DFT results

r²SCAN+rVV10 predicts that an uncharged 180° domain wall in an SnS-type monolayer of SnTe (at +2% strain along the armchair axis with the other axis held, started between two rows, two walls per 10 cells) (remark: not checked against measurements; the wall may be at a saddle, and functionals differ widely) has a wall energy (negative if stripes are preferred) of 30.63 meV/Å, a wall width (from the steepest gradient between rows) of 12.00 Å and a peak polar displacement between the walls as a share of the uniform layer's of 0.91.

r2SCAN gives Cr on Si's site in 4H-SiC (P63mc) (on the quasi-cubic site of Si, net spin 2 μB at charge 0 and 3 μB at charge -1) (remark: such values missed their lab check) an emission width at 0 K (hole capture at charge -1) of 0.39 eV.

HSE06-D3(BJ)//r²SCAN+rVV10 predicts that the reaction Si3H8(g) → Si3H7* + H* (dissociative adsorption) at neighbouring atoms of two dimers in one row (bare Si and bare Si) on 2×1-reconstructed clean Si(001) (surface cell area 2.36 nm²) (remark: not checked against measurements; other bonds change too) has a reaction energy (from the separated reactants to the product) of -3.91 eV.

PBEsol gives diffusion of the C(O)-V(O) complex in HfO2 (Pca2_1) (path: the lowest for long-range travel along one line, charge -2) (remark: a rival form or path lies close; not checked against measurements) a migration volume (positive if pressure raises the barrier) of 1.8 Å³, a slope of the migration barrier with tensile biaxial strain in the (001) plane of -206 meV/% and a slope of the migration barrier with tensile strain under uniaxial stress along [100] of -44 meV/%.